Calculated properties

SSb4Se3Te4 [P1] by PET-OMAD-S+D3(BJ) (machine-learned potential) (remark: doubtful) → E_mix (ref. SbTeSe and SbTeS, both C2/m) 3.383 meV atom⁻¹